Computed values

When W_Ga with added H near the a-SiO2/a-InGaZnO4 interface (depth in a-InGaZnO4 = 6.1 Å, relative to interface 1) is calculated with HISS (remark: one site in one model; the glass itself may hold the carrier; the passivant doesn't stay bonded at the defect; includes a wider rearrangement of the stack; an unsure charge correction; the same calculation in HSE06 missed its lab check), the thermodynamic charge-state transition energy (+4/+3) measured from the valence band top of amorphous InGaZnO4 is 2.80 eV and the thermodynamic charge-state transition energy (+3/+2) measured from the valence band top of amorphous InGaZnO4 is 3.55 eV.
When hydrogen interstitial close to the amorphous Al2O3/amorphous InGaZnO4 interface (z = 0.5 Å into a-InGaZnO4 (z = 0 at interface 1), nearest bonded atoms 1 O at q = +1, 1 Ga and 1 Zn at q = -1) is calculated with HISS (remark: one site in one model; a metastable level in HSE06; the same calculation in HSE06 missed its lab check), the thermodynamic charge-state transition energy (0/-1) measured from the valence band top of amorphous InGaZnO4 is 2.40 eV.